| compound | symmetry | method | optical absorption per unit volume of a small spherical particle in water between 400 and 700 nm [μm²/μm³] | optical absorption per unit volume of a small spherical particle in water between 700 and 1350 nm [μm²/μm³] |
|---|---|---|---|---|
| Pd12Ag3Al | P4/mmm, no. 123 | r²SCAN | 19 | 4.2 |
| Sc2AlGe | P2_1/m, no. 11 | r²SCAN | 15 | 8.1 |
| TaRhGa | P6_3/mmc, no. 194 | r²SCAN | 12 | 3.6 |
| VRh6Ir | P4/mmm, no. 123 | r²SCAN | 6.0 | 2.0 |
| Ca2Ir4ZnP3 | P-4m2 | r²SCAN | 16 | 4.5 |
| Au4Zn3 | R-3, no. 148 | r²SCAN | 20 | 1.1 |
| BaNiCuSi | P-3m1, no. 164 | r²SCAN | 27 | 5.8 |
| MgRhSn4 | I4/mcm, no. 140 | r²SCAN | 11 | 3.2 |
| Zr2RhGa8 | P4/mmm | r²SCAN | 14 | 4.7 |
| LaRhPd | Imma, no. 74 | r²SCAN | 13 | 3.6 |
| Nb2Au | P4/nmm, no. 129 | r²SCAN | 11 | 4.2 |
| Sc4AuSbO | Cmcm, no. 63 | r²SCAN | 21 | 6.2 |
| TiVGaN | P-3m1, no. 164 | r²SCAN | 13 | 5.5 |
| Mg2Zn15Ga2 | R-3m, no. 166 | r²SCAN | 5.8 | 2.1 |
| Y6Pd2Zn | Immm, no. 71 | r²SCAN | 22 | 5.5 |
| Zr4AgIn | Cmmm, no. 65 | r²SCAN | 16 | 5.4 |